Calculated properties

Within r2SCAN, Ge-doped Si(001) with +3.5% applied strain in As ambient (Δμ_As = −0.32 eV) is found to have a γ_surf of 0.865 J/m^2, a clearing threshold in Δμ of -0.894 eV, a mean value of the surface stress of 2.03 N/m and a distance from a phase boundary of 0.49 eV.